First-principles data

[r2SCAN+rVV10] Cl-passivated Ge(001)-(2×1), reaction AsH3(g) + Cl* → AsH2* + HCl(g) (exchange with a surface group; the two bonds swap partners) at a surface Ge atom, periodic surface cell, 2.56 nm²: length of the newly formed As-Ge bond in the product = 2.43 Å